Simulation summary

With DFT (r2SCAN), we obtain for the complex formed by a carbon self-interstitial and silicon-site phosphorus in 4H-SiC (4H polytype, charge +1, Cs symmetry, atom: the defect's P, with 4 C as neighbours) (remark: the ground state's spin is unsure) an on-site force constant along the stiffest axis (all other atoms fixed) of 42.1 eV/Å², a middle eigenvalue of the on-site force-constant matrix with all other atoms held fixed of 32.0 eV/Å² and an on-site force constant along the softest direction (all other atoms fixed) of 27.1 eV/Å².
Calculations on the complex formed by chlorine in an interstitial position and a selenium substitutional in diamond cubic Si (space group Fd-3m) (charge +1, Cs symmetry, atom: the defect's Cl, with 1 Si as neighbours) with DFT (r2SCAN) yield an on-site force constant along the stiffest axis (all other atoms fixed) of 24.4 eV/Å², a middle eigenvalue of the on-site force-constant matrix with all other atoms held fixed of 1.38 eV/Å² and an on-site force constant along the softest direction (all other atoms fixed) of 0.50 eV/Å².